Computed values

r2SCAN-D4//ωB97X-D3(BJ) predicts that the reactant complex of the gas-phase protolysis RuF5 + CH3OH → Ru(CH3O)F4 + HF (quartet) (remark: not checked against measurements) has an enthalpy change from the free reactants at 298 K of -166.0 kJ/mol.
PW6B95-D3(BJ)//ωB97X-D3(BJ) gives the initial complex of WH2F4 with BH3 on the gas-phase ligand-exchange pathway to WH3F3 + BH2F (singlet) (remark: not checked against measurements) an enthalpy change from the free reactants at 298 K of -111.1 kJ/mol.
r2SCAN-D4//ωB97X-D3(BJ) gives the reactant complex of the gas-phase protolysis Ta((CH3)3CN)(N(CH3)2)3 + N2H4 → Ta((CH3)3CN)(N(CH3)2)2(NH2NH) + HN(CH3)2 (singlet) (remark: not checked against measurements) an enthalpy change from the free reactants at 298 K of -46.6 kJ/mol.
r2SCAN-D4//ωB97X-D3(BJ) gives an intermediate (IM) formed from B(CH3)3 and GeH2 en route to the insertion product CH3B(CH3)GeH2CH3 in the gas phase (singlet, with both the old and the new bonds) (remark: not checked against measurements) an enthalpy change from the free reactants at 298 K of -65.4 kJ/mol.
PBE0-D3(BJ)//ωB97X-D3(BJ) predicts that the complex of PtF5 with SiCl3F produced in the gas-phase abstraction reaction between PtF6 and SiCl3 (doublet) (remark: not checked against measurements; strong spin-orbit coupling is left out) has an enthalpy change from the free reactants at 298 K of -526.8 kJ/mol.
r2SCAN-D4//ωB97X-D3(BJ) predicts that the post-reactive complex for Ti(CH3)Cl3 + Al(C2H5)3 → Ti(C2H5)Cl3 + Al(C2H5)2(CH3) (ligand exchange, gas phase) (singlet) (remark: not checked against measurements) has an enthalpy change from the free reactants at 298 K of -45.7 kJ/mol.
PW6B95-D3(BJ)//ωB97X-D3(BJ) gives the entrance-channel complex of the gas-phase Ru(PF3)4 + CH4 → RuH(CH3)(PF3)4 oxidative addition (singlet) (remark: not checked against measurements) an enthalpy change from the free reactants at 298 K of -24.1 kJ/mol.
r2SCAN-D4//ωB97X-D3(BJ) predicts that the reactant complex of the gas-phase insertion NbH3Cp2 + SiCl2 → NbH2(SiHCl2)Cp2 (singlet) (remark: not checked against measurements) has an enthalpy change from the free reactants at 298 K of -88.5 kJ/mol.
PBE0-D3(BJ)//ωB97X-D3(BJ) predicts that an intermediate of the gas-phase ligand exchange Ir(Me-amd)(CO)2 + Si2H6 → IrH(CO)2 + CH3NC(CH3)N(CH3)SiH2SiH3 (singlet, whose only reacting bonds are the old Ir-N and the new Ir-H; Me-amd: N,N'-dimethylacetamidinate) (remark: not checked against measurements) has an enthalpy change from the free reactants at 298 K of -69.0 kJ/mol.
PBE0-D3(BJ)//ωB97X-D3(BJ) gives the reactant complex of the gas-phase ligand exchange NbH3Cp2 + Al(CH3)3 → NbH3(CH3)Cp + Al(CH3)2Cp (singlet) (remark: not checked against measurements) an enthalpy change from the free reactants at 298 K of -72.2 kJ/mol.
PBE0-D3(BJ)//ωB97X-D3(BJ) gives the initial complex of PtH(CH3)(CO)2 with BH3 on the gas-phase ligand-exchange pathway to PtH2(CO)2 + BH2CH3 (singlet) (remark: not checked against measurements) an enthalpy change from the free reactants at 298 K of -89.1 kJ/mol.
PBE0-D3(BJ)//ωB97X-D3(BJ) predicts that the product complex of the gas-phase abstraction Ti(CH3)Cl3 + SiCl3 → Ti(CH3)Cl2 + SiCl4 (doublet) (remark: not checked against measurements) has an enthalpy change from the free reactants at 298 K of -67.1 kJ/mol.
PBE0-D3(BJ)//ωB97X-D3(BJ) predicts that an intermediate in the gas-phase formation of TiH4 and BH2I from TiH3I and BH3 via ligand exchange (singlet, with both the old and the new bonds) (remark: not checked against measurements) has an enthalpy change from the free reactants at 298 K of -116.4 kJ/mol.
r2SCAN-D4//ωB97X-D3(BJ) gives the complex of CoCl with SiCl4 produced in the gas-phase abstraction reaction between CoCl2 and SiCl3 (triplet) (remark: not checked against measurements) an enthalpy change from the free reactants at 298 K of -138.8 kJ/mol.
ωB97M-V//ωB97X-D3(BJ) gives the pre-reactive complex of the abstraction Zn(CH3)2 + O → Zn(CH2)(CH3) + OH in the gas phase (triplet) (remark: not checked against measurements; a structure keeps a stray imaginary mode) an enthalpy change from the free reactants at 298 K of -66.5 kJ/mol.
ωB97M-V//ωB97X-D3(BJ) gives the reactant complex of the gas-phase ligand exchange SiH(N(CH3)2)3 + AlCl3 → SiCl(N(CH3)2)3 + AlHCl2 (singlet) (remark: not checked against measurements) an enthalpy change from the free reactants at 298 K of -149.0 kJ/mol.
PW6B95-D3(BJ)//ωB97X-D3(BJ) gives an intermediate of the gas-phase oxidative addition Rh(MeCp) + PH3 → RhH(MeCp)(PH2) (triplet, with both the old and the new bonds) (remark: not checked against measurements) an enthalpy change from the free reactants at 298 K of -115.4 kJ/mol.
r2SCAN-D4//ωB97X-D3(BJ) predicts that the complex between the products Rh(NH2)2F4 and HF of the gas-phase Rh(NH2)F5 + NH3 protolysis (doublet) (remark: not checked against measurements; spin-contaminated) has an enthalpy change from the free reactants at 298 K of -152.1 kJ/mol.
ωB97M-V//ωB97X-D3(BJ) gives an intermediate of the gas-phase ligand exchange Ti(N(CH3)2)2Cl2 + AlH3 → TiH(N(CH3)2)2Cl + AlH2Cl (singlet, with both the old and the new bonds) (remark: not checked against measurements) an enthalpy change from the free reactants at 298 K of -90.5 kJ/mol.
ωB97M-V//ωB97X-D3(BJ) predicts that the pre-reaction complex of the gas-phase addition WOF4 + HF → W(OH)F5 (singlet) (remark: not checked against measurements) has an enthalpy change from the free reactants at 298 K of -39.3 kJ/mol.
PW6B95-D3(BJ)//ωB97X-D3(BJ) gives the reactant complex of the gas-phase oxidative addition Ru(dmbd)(CO)2 + PH3 → RuH(dmbd)(PH2)(CO)2 (singlet; dmbd: 2,3-dimethylbutadiene) (remark: not checked against measurements) an enthalpy change from the free reactants at 298 K of -146.9 kJ/mol.
PBE0-D3(BJ)//ωB97X-D3(BJ) gives the reactant complex of the gas-phase reaction Mo(MeCp)(CO)(NO) + Si(NH2)(OSiH3)3 → MoH(NHSi(OSiH3)3)(MeCp)(CO)(NO) (singlet; second reactant: a molecular model of an amino group on oxide; surface modeled: silicon oxynitride) (remark: not checked against measurements) an enthalpy change from the free reactants at 298 K of -174.1 kJ/mol.
PBE0-D3(BJ)//ωB97X-D3(BJ) gives the reactant complex of the gas-phase reaction MoCp2 + Si(OH)(OSiH3)3 → MoH(OSi(OSiH3)3)Cp2 (triplet; second reactant: a molecular model of a lone silanol; surface modeled: silica) (remark: not checked against measurements) an enthalpy change from the free reactants at 298 K of -45.7 kJ/mol.
ωB97M-V//ωB97X-D3(BJ) gives the product complex of the gas-phase abstraction Rh(MeCp)(chd) + O → Rh(cyclo[CH2CHCHCHCHCH])(MeCp) + OH (triplet; chd: 1,3-cyclohexadiene) (remark: not checked against measurements) an enthalpy change from the free reactants at 298 K of -255.6 kJ/mol.
r2SCAN-D4//ωB97X-D3(BJ) gives the reactant complex of the gas-phase ligand exchange TaH3Cp2 + Al(CH3)3 → TaH3(CH3)Cp + Al(CH3)2Cp (singlet) (remark: not checked against measurements) an enthalpy change from the free reactants at 298 K of -69.6 kJ/mol.
PW6B95-D3(BJ)//ωB97X-D3(BJ) gives the post-reactive complex for Ti(CH3)2I2 + Al(CH3)3 → Ti(CH3)3I + Al(CH3)2I (ligand exchange, gas phase) (singlet) (remark: not checked against measurements) an enthalpy change from the free reactants at 298 K of -47.5 kJ/mol.
PW6B95-D3(BJ)//ωB97X-D3(BJ) predicts that the reactant complex of the gas-phase protolysis Ta(N(CH3)2)5 + H2O2 → Ta(N(CH3)2)4(OOH) + HN(CH3)2 (singlet) (remark: not checked against measurements) has an enthalpy change from the free reactants at 298 K of -35.5 kJ/mol.
ωB97M-V//ωB97X-D3(BJ) predicts that the reactant complex of the gas-phase ligand exchange Ti(N(CH3)2)2Cl2 + BH3 → TiH(N(CH3)2)2Cl + BH2Cl (singlet) (remark: not checked against measurements) has an enthalpy change from the free reactants at 298 K of -32.5 kJ/mol.
r2SCAN-D4//ωB97X-D3(BJ) gives an intermediate of the gas-phase protolysis Ti(CH3)2Cp2 + HI → Ti(CH3)Cp2I + CH4 (singlet, whose only reacting bonds are the old Ti-C and the new H-C) (remark: not checked against measurements) an enthalpy change from the free reactants at 298 K of -46.6 kJ/mol.
ωB97M-V//ωB97X-D3(BJ) gives the entrance-channel complex of the protolysis IrF6(g) + (CH3)2NNH2(g) → Ir(CH3N(CH3)NH)F5(g) + HF(g) (quartet) (remark: not checked against measurements; strong spin-orbit coupling is left out) an enthalpy change from the free reactants at 298 K of -241.6 kJ/mol.
r2SCAN-D4//ωB97X-D3(BJ) predicts that the product complex formed when Mo(N(CH3)2)4 is protonolyzed by HCOOH in the gas phase to Mo(N(CH3)2)3(HCOO) and HN(CH3)2 (singlet) (remark: not checked against measurements) has an enthalpy change from the free reactants at 298 K of -112.2 kJ/mol.
PW6B95-D3(BJ)//ωB97X-D3(BJ) predicts that the product complex of the gas-phase ligand exchange MoH2Cl2 + AlH3 → MoH3Cl + AlH2Cl (triplet) (remark: not checked against measurements) has an enthalpy change from the free reactants at 298 K of -177.8 kJ/mol.